According to PBE0-D3(BJ)/SMD//B3LYP-D4, the splitting of the silicon–nitrogen bond of Si(NH2)2-NH in the Si(NH2)2NH(SiH2NH)2 ring, a molecular model of silicon nitride, on reaction with OH⁻ in water (with 3 extra explicit water molecules and 1 M etchant, via an associative route) (remark: this method missed its lab check; ωB97M-V's Si-N barriers are far below those from measured etch rates) has a Gibbs free energy of activation ΔG‡ at 25 °C for the greatest climb from the reactants or any previously reached minimum of 64.6 kJ/mol and a log10(k_Eyring/s⁻¹) per bond at 25 °C with 1 mol/L etchant of 1.5.
According to CCSD(T)//ωB97X-D3(BJ), dissociative ionization of gaseous CFClBr2 into CFBr2 + Cl⁺ + 2 e⁻ by electron impact has a 0 K thermochemical threshold energy of 16.06 eV.
At the r²SCAN+rVV10 level, polar o-ZrO2 with 3.12% of the cations replaced by Ba and 1.56% of the O sites left vacant as compensation (Zr31BaO63 SQS (one configuration), (111) film, in-plane strain -2% biaxial, single domain, long axis labelled 1, polarization axis labelled 3 with its sense taken from the fluorite parent) shows a frozen-ion piezoelectric constant e33 of 0.60 C m⁻², an ionic contribution to the piezoelectric coefficient e33 of -2.95 C m⁻² and an elastic constant C33 without internal-strain relaxation of 426 GPa.
According to HISS, a near-interface Si dangling bond with three Si back-bonds at HfO2/Si(001) (0.6 Å into the Si from interface 1, the upper (001) face of Si against HfO2, Fermi level at the VBM of Si, against H2 molecules) (remark: one site in one model; not checked against measurements) has an E_f from the H-passivated site, q = 0 of 1.10 eV and an E_f from the H-passivated site, q = -1 of 2.28 eV.
According to optB88-vdW//rev-vdW-DF2, MoOCl2 adsorbate on Mo3Si(110), Si-terminated (remark: the same calculation in rev-vdW-DF2 missed its lab check on binding energies; some starts fell apart, so it may be short-lived) has a free energy of adsorption with harmonic vibrational contributions at 200 °C and 10 Pa of -2.29 eV, a free energy of adsorption with harmonic vibrational contributions at 300 °C and 10 Pa of -1.99 eV and a free energy of adsorption with harmonic vibrational contributions at 400 °C and 10 Pa of -1.69 eV.
According to r²SCAN on r²SCAN+rVV10 geometries, a surface N atom (bonded to 2 Si, and to Hf of the adsorbate; 1.5 Å below the adsorbate-free surface's top heavy atom) beside the adsorbed product of the step Hf-N-H* + AlCl3 → Hf-N-AlCl2* + HCl (earlier: HfCl4 binds at N-H and loses Cl as HCl, then NH3 replaces the grafted group's Cl with NH2, releasing HCl (three times)) on Si3N4(0001) (β phase, NH2: 6.0 nm⁻², NH: 6.0 nm⁻²) (coverage 0.67 × 10¹⁴ cm⁻²) (remark: the product may have lower forms) has a ground-state QTAIM charge of N of -2.17 e and a Bader atomic charge q(N) in the core-hole final state, hole charge counted of -1.64 e.
According to r²SCAN ΔSCF on r²SCAN+rVV10 geometries, an O atom (in Cl3H2Hf2O3; bonded to 2 Hf) of the adsorbed product of the step Hf-O-H* + HfCl4 → Hf-O-HfCl3* + HCl (earlier: HfCl4 binds at O-H and loses Cl as HCl, then H2O replaces the grafted group's Cl with OH, releasing HCl (three times)) on α-cristobalite SiO2(101) surface with 4.9 single silanol groups per nm² (coverage 0.61 × 10¹⁴ cm⁻²) (remark: its lab check passed, but had no case like this; the product may have lower forms) has an O 1s BE (vs. E_vac of the adsorbate-free surface, one-point calibration to experiment) of 536.41 eV, an E_B(O 1s) − E_B(substrate O 1s) of -1.56 eV, an initial-state O 1s chemical shift referenced to the substrate signal of -0.45 eV and a final-state relaxation term in BE(O 1s) − BE(substrate O 1s) of -1.11 eV.
According to r²SCAN+rVV10, wurtzite ZnO with Be on 25% of the cation sites ((0001) film at -3% biaxial strain, one quasi-random Zn36Be12O48 cell, single domain) (remark: not checked against measurements) has an elastic stiffness constant C11 of 258 GPa, an elastic stiffness constant C12 of 148 GPa, an elastic stiffness constant C13 of 120 GPa, an elastic stiffness constant C33 of 284 GPa and an elastic stiffness constant C44 of 42 GPa.
At the CCSD(T)//ωB97X-D3(BJ) level, the gas-phase dissociative ionization e⁻ + BMe(NMe3) → BMe⁺ + NMe3 + 2 e⁻ (remark: not checked against measurements) shows a 0 K thermochemical threshold energy of 9.42 eV.
At the r²SCAN+rVV10 on rescaled rev-vdW-DF2 geometries level, the Si-terminated PtSi(011) slab with one S atom substituted for Si in its uppermost atomic plane (shortest axis b, longest axis c) (remark: the same calculation in rev-vdW-DF2 missed its lab check on pure metals; metastable, as the impurity lies lower away from the site) shows a formation energy of substitutional S on the Si site relative to H2S(g) − H2(g) and Si(s) of 0.20 eV and a ΔE_seg (this site minus the equivalent site at 5.1 Å depth) of -1.84 eV.
At the r2SCAN meta-GGA level, Cu at the Ir Σ11 (113) symmetric tilt GB with [1-10] tilt axis (fcc) (one solute per 0.86 nm² of boundary area) (remark: not checked against measurements) shows an E(solute at its most stable site on either fracture surface) − E(solute on a substitutional site in bulk Ir) of -0.90 eV.
At the HSE06 hybrid DFT level, a lanthanum substitutional on aluminum (La_Al) in zinc-blende AlAs shows a 0–0 transition energy for electron capture starting from charge state +1 of 1.70 eV, an E_rel (e⁻ capture at q = +1) of 0.43 eV, a mean phonon energy ħω for electron capture at q = +1 of 24 meV, a configuration-coordinate crossing-point barrier for electron capture by the +1 charge state of 0.95 eV, a PL band maximum ħω_max for radiative capture of a CBM electron in charge state +1 of 1.27 eV and an emission FWHM at 300 K for electron capture in charge state +1 of 0.36 eV.
At the ωB97M-V//ωB97X-D3(BJ) level, the gas-phase dissociative electron attachment e⁻ + Ga(tBu)2 → Ga(tBu) + tBu⁻ (remark: not checked against measurements) shows a 0 K thermochemical threshold energy of 1.09 eV.
At the DFT (PBEsol) level, AlN in P63mc (wurtzite phase, strained uniaxially along the (10-10) normal, zero transverse strain) (remark: not checked against measurements) shows a σ_ideal (uniaxial strain, first true-stress peak) of 44.6 GPa and a nominal tensile strain at the stress maximum of 18 %.
At the LAK on r²SCAN geometries level, the F-43m InAs host with tin incorporated at 3.12% of the indium lattice positions (5.6×10²⁰ cm⁻³) (regular array of uncharged dopant atoms, r2SCAN+rVV10-optimized cell of the undoped host, spin-orbit effects omitted) (remark: not checked against measurements) shows an electron–dopant coupling strength (RMS matrix element × cell volume, Δk = 0.90 Å⁻¹, 1.27 eV from the CB edge) of 170 eV Å³.
According to r²SCAN molecular dynamics, one impact of a neutral 5 eV Ar atom on graphite (0001) (angle to normal: 60°, impact parameters: 1.42 Å and 1.17 Å (two top-layer C atoms), slab temperature: 0 K) (remark: the total energy wasn't well conserved; the error in the total energy is over a tenth of the energy lost; one trajectory, not a mean) has a total kinetic energy of the atoms remaining at the end of the 239 fs trajectory of 0.94 eV, an end-of-run PE gain (after 239 fs) of 0.11 eV and a heat carried away to the surrounding material via damping during the entire 239 fs simulation of 0.33 eV.
At the r²SCAN+rVV10 with PBEsol's Born charges and ε∞ level, SrTiO3 crystallized in a perovskite lattice (single-domain (111) film, 0% epitaxial strain, R3c phase, pseudocubic setting a ≤ b ≤ c, T = 0 K, fixed strain) (remark: this method missed its lab check; functionals disagree over twofold along one direction; functionals disagree on whether it's polar; the cell is polar, so this may be a frozen ferroelectric's response; its symmetry isn't settled; omits the quantum motion that keeps real SrTiO3 non-polar) shows a static relative permittivity ε_r (lowest principal value) of 339, a lower bound on the middle principal static permittivity of 420 and a lower bound on the highest principal static permittivity of 520.
According to RPBE on r²SCAN geometries, Ag on Ta's site in amorphous Ru50Ta50 (mean over sites) (remark: the same calculation in r2SCAN missed its lab check; a learned potential made the glass; only 2 sites gave a value; sites were chosen for an easy hop of the host's atom) has a relative activation energy for vacancy hopping vs Ta (barrier difference less binding) of -0.28 eV.
According to B2GP-PLYP-D3(BJ)//ωB97X-D3(BJ), the gas-phase dissociative ionization e⁻ + Zr(NH2)(NMe2) → Zr(NMe2) + NH2⁺ + 2 e⁻ (remark: not checked against measurements; a ground state's spin is unsure) has a 0 K thermochemical threshold energy of 15.33 eV.
According to r²SCAN+rVV10, Al dopant on the Hf site at the 180° (010) domain wall in orthorhombic Pca2_1 Hf0.5Zr0.5O2 (with the tetragonal pattern kept and the polar layers in register, cations ordered in planes that alternate along c, at +1% biaxial strain across the polar axis, charge -1, defect at (0, 0, 0) of the non-polar parent's cell, one defect per 53 Å² of wall) (remark: not checked against measurements; the wall slides freely from some places; the wall is held partway through a step, so it depends on the defects' spacing; uncorrected for its images' field, which can attract the wall) has a binding energy of the defect to the domain wall, positive for attraction of 0.356 eV.
At the CCSD(T)//ωB97X-D3(BJ) level, the gas-phase dissociation GeH2(OH) → GeH2 + OH (remark: not checked against measurements) shows a bond dissociation energy (BDE) at 0 K of 3.15 eV.
According to DFT-LDA, Y-doped, O-deficient tetragonal HfO2 (P42/nmc) with Y on 6.25% of cation sites and compensating vacancies on 1.56% of O sites (epitaxially strained to the (001) plane of the polar phase at -1% biaxial strain, in its own lowest-energy orientation, single Hf30Y2O63 SQS) (remark: not checked against measurements) has an ε_∞ (mean) of 5.15.
According to r2SCAN meta-GGA, an O atom (of a hydroxyl; neighbours Ga at 2.01 Å (which has 5 O), Zn at 2.14 Å (4 O), In at 2.33 Å (6 O); H at 0.985 Å; 0.98 Å from the defect) at interstitial H (charge +1; as a hydroxyl; nearest metals Ga at 2.5 Å, Zn at 2.7 Å, In at 2.8 Å, Ga at 3.4 Å and Ga at 3.4 Å) in amorphous In-Ga-Zn-O (In:Ga:Zn = 1:3:2) (remark: not checked against measurements; a learned potential made the glass; without the cell's charged background, about 0.2 eV higher per unit of positive charge; with the core hole its sign may differ) has an O 1s binding energy shift without final-state effects, relative to the O average in the defect-free film of 1.42 eV and an O 1s binding energy shift in the initial-state approximation, relative to the same atom without the defect of 1.41 eV.
At the r²SCAN+rVV10 level, the reaction Si-H* + HfCl4 → Si-HfCl3* + HCl (ligand exchange on a hydrogen-ended surface) on 4H-SiC(0001), with one H on each top Si atom (0.98 nm² cell) (remark: on the hexagonally stacked one of this polytype's two terraces) shows a net charge of the reacting Si atom from Bader analysis of the transition state of 1.73 e, a net charge of the reacting H atom from Bader analysis of the transition state of 0.24 e, a net charge of the reacting Hf atom from Bader analysis of the transition state of 2.27 e and a net charge of the reacting Cl atom from Bader analysis of the transition state of -0.36 e.